First-principles data

When Cu2GaFeTe4 in I-4 is calculated with DFT-HSE06 (remark: doubtful: it includes the strain energy of another functional's geometry), the E_f is -0.28 eV per atom.
When SnGeSi in P-3m1 is calculated with DFT-HSE06, the E_f is 0.11 eV per atom.
When SrCaTe2 in R-3m is calculated with DFT-r2SCAN, the E_f is -1.98 eV per atom.
When TaNiGe in P63mc is calculated with r²SCAN+rVV10, the E_f is -0.37 eV per atom.
When Cd2ZnS2Te in Imm2 is calculated with PET-OMAD-S (machine-learned potential), the E_f is -0.55 eV per atom.
When CuSi2P3 in Imm2 is calculated with mBEEF, the E_f is -0.24 eV per atom.
We ran DFT-r2SCAN on Ga4PAs2Sb in R3m and found that its E_f is -0.37 eV per atom.
When MgCd4O5 in I4/m is calculated with DFT-PBEsol, the E_f is -1.37 eV per atom.
We ran AM05 on Rb2MgZn2Se4 in C2/m (remark: doubtful: it includes the strain energy of another functional's geometry) and found that its E_f is -0.97 eV per atom.
We ran MS2 on Ba2TiSnS6 in R-3 (remark: doubtful: it includes the strain energy of another functional's geometry) and found that its E_f is -1.47 eV per atom.
We ran DFT-r2SCAN on WRh in P4/mmm and found that its E_f is -0.15 eV per atom.
When CsRbK2ZnSb2 in R3m is calculated with DFT-HSE06, the E_f is -0.49 eV per atom.
We ran r²SCAN-L on W3Fe5 in P4/mmm and found that its E_f is 0.10 eV per atom.
When Ga3Al4P6As in R3m is calculated with r²SCAN+rVV10, the E_f is -0.62 eV per atom.
We ran WC on Ba3Mg3SbAs2H3 in R3 and found that its E_f is -0.91 eV per atom.
When Au6Zn2Cu in P-1 is calculated with PET-MAD-S 1.6 (machine-learned potential) (remark: doubtful), the E_f is -0.13 eV per atom.
When Ni2CuIn in P4/mmm is calculated with DFT-HSE06, the E_f is -0.08 eV per atom.
We ran DFT (LDA) on Rh2PdAuNi4Ge4 in I4mm (remark: doubtful: it includes the strain energy of another functional's geometry) and found that its E_f is -0.40 eV per atom.
When CuSnBiTe in R3m is calculated with DFT-r2SCAN, the E_f is -0.03 eV per atom.
When BaLaZn4 in P6/mmm is calculated with DFT-HSE06, the E_f is -0.30 eV per atom.
When Ca3BSbO3 in P63/mmc is calculated with SCAN+rVV10, the E_f is -2.64 eV per atom.
We ran SevenNet-l3i5 (machine-learned potential) on SnPbMg2SeTe3 in Pm and found that its E_f is -0.60 eV per atom.
We ran DFT (LDA) on Hf2VS3Te3 in P3m1 (remark: doubtful: it includes the strain energy of another functional's geometry) and found that its E_f is -0.96 eV per atom.
When MgPt3Ag2 in P-3m1 is calculated with SCAN (remark: doubtful: it includes the strain energy of another functional's geometry), the E_f is -0.21 eV per atom.
We ran PET-OMat-S (machine-learned potential) on Pt2Si3 in P63/mmc and found that its E_f is -0.54 eV per atom.
When FrK2I2Br in Cm is calculated with DFT-PBEsol, the E_f is -1.68 eV per atom.
We ran DFT-PBEsol on Y2W2Se9 in P-1 and found that its E_f is -0.71 eV per atom.
We ran SCAN+rVV10 on Rb2BaSrSb2 in P-4m2 and found that its E_f is -0.79 eV per atom.
We ran r²SCAN+SOC on ScTi3 in Cmcm and found that its E_f is 0.05 eV per atom.
When TiTaW2 in F-43m is calculated with PET-OMAD-S (machine-learned potential), the E_f is -0.04 eV per atom.
We ran DFT-PBEsol on Ti2WSi6 in C222 and found that its E_f is -0.61 eV per atom.
We ran DFT-r2SCAN on ScFe4Au in F-43m and found that its E_f is -0.13 eV per atom.